Calculated properties

FrNa₂AsS₄ [I-42m], P_S defect, 1 in 16
functional: PBEsol
net spin magnetisation per cell: 1 Bohr magnetons
maximum spin magnetic moment on a single atom: 0.407 Bohr magnetons